First-principles data

| Crystal | System | Theory | Remark | Result |
|---|---|---|---|---|
| gaseous Ni(PF3) | name: (trifluorophosphine)nickel | ωB97M-V//ωB97X-D3(BJ) | - | proportion of Ni 4s character in the extra electron's orbital in the optimised anion structure 55 %; proportion of P 3s character in the extra electron's orbital in the optimised anion structure 11 %; proportion of Ni 3d character in the extra electron's orbital in the optimised anion structure 5 %; fraction of the excess-electron orbital not spanned by the occupied free-atom shells at the anion equilibrium geometry 28 %; rms radius of the anion orbital holding the extra electron after geometry relaxation 2.3 Å |
| gaseous NiMe | name: methylnickel | ωB97M-V//ωB97X-D3(BJ) | a ground state's spin is unsure | proportion of Ni 4s character in the extra electron's orbital in the optimised anion structure 44 %; proportion of C 2p character in the extra electron's orbital in the optimised anion structure 14 %; proportion of C 2s character in the extra electron's orbital in the optimised anion structure 5 %; proportion of Ni 3d character in the extra electron's orbital in the optimised anion structure 5 %; fraction of the excess-electron orbital not spanned by the occupied free-atom shells at the anion equilibrium geometry 31 %; rms radius of the anion orbital holding the extra electron after geometry relaxation 2.7 Å |